DFT results

Within r²SCAN, NaCaSiO3(OH) in No. 4 is found to have a density of 2.80 g cm⁻³, a ΔE vs. competing phases of -8 meV per atom and an energy of cohesion of 5.32 eV per atom.

BaZnOTe in No. 156 was studied in r²SCAN, where its density equals 5.60 g cm⁻³, its ΔE vs. competing phases equals 51 meV per atom and its energy of cohesion equals 3.98 eV per atom.

Within r²SCAN, ErSc(BO3)2 in R-3 is found to have a density of 5.10 g cm⁻³ and a ΔE vs. competing phases of 14 meV per atom.

ZnCrP2O7 in No. 2 was studied in r²SCAN+U, where its density equals 3.96 g cm⁻³ and its ΔE vs. competing phases equals 28 meV per atom.

La3As2Cl in No. 71 was studied in r²SCAN, where its density equals 5.82 g cm⁻³, its ΔE vs. competing phases equals -7 meV per atom, its energy of cohesion equals 5.07 eV per atom and its density of states at the Fermi energy equals 0.45 per eV per atom.

Within r²SCAN, Hf2Ni3P3 in No. 62 is found to have a density of 9.53 g cm⁻³, a ΔE vs. competing phases of -42 meV per atom, an energy of cohesion of 5.67 eV per atom and a density of states at the Fermi energy of 0.43 per eV per atom.

Mg2Pd3In in No. 166 was studied in r²SCAN, where its density equals 7.33 g cm⁻³, its ΔE vs. competing phases equals 207 meV per atom and its density of states at the Fermi energy equals 0.31 per eV per atom.

Y2Zr2N3 in No. 166 was studied in r²SCAN, where its density equals 6.21 g cm⁻³, its ΔE vs. competing phases equals 107 meV per atom, its energy of cohesion equals 6.46 eV per atom and its density of states at the Fermi energy equals 0.55 per eV per atom.

Within r²SCAN, ZrNbB2 in No. 38 is found to have a density of 6.86 g cm⁻³, a ΔE vs. competing phases of 46 meV per atom, an energy of cohesion of 6.91 eV per atom and a density of states at the Fermi energy of 0.35 per eV per atom.

Within r²SCAN+rVV10, CaZn4Te5 in No. 119 is found to have a density of 5.08 g cm⁻³, a ΔE vs. competing phases of 105 meV per atom and an energy of cohesion of 2.85 eV per atom.

Pd5Pt2 in No. 12 was studied in r²SCAN+rVV10, where its density equals 14.75 g cm⁻³, its ΔE vs. competing phases equals 8 meV per atom, its energy of cohesion equals 4.95 eV per atom and its density of states at the Fermi energy equals 1.45 per eV per atom.

Within HSE06, Sr2W2N5 in No. 46 is found to have a density of 7.80 g cm⁻³ and a ΔE vs. competing phases of 63 meV per atom.

wurtz-stannite Cu2CdSiSe4 was studied in r²SCAN, where its density equals 5.41 g cm⁻³, its ΔE vs. competing phases equals -3 meV per atom and its energy of cohesion equals 3.43 eV per atom.

Within r²SCAN, tetragonal Mg2CoH5 is found to have a density of 2.93 g cm⁻³, a ΔE vs. competing phases of -59 meV per atom and an energy of cohesion of 2.78 eV per atom. Experiment gives Mg2CoH5 (P4/nmm) a density of 2.82 g/cm³.

Within r²SCAN+rVV10, RbCdInAs2 in No. 156 (without spin polarization) is found to have a density of 5.32 g cm⁻³, an energy of cohesion of 2.67 eV per atom and a density of states at the Fermi energy of 0.022 per eV per atom.

Within r²SCAN, WRe2B in Cmcm is found to have a density of 18.71 g cm⁻³, a ΔE vs. competing phases of -23 meV per atom, an energy of cohesion of 7.56 eV per atom and a density of states at the Fermi energy of 0.43 per eV per atom.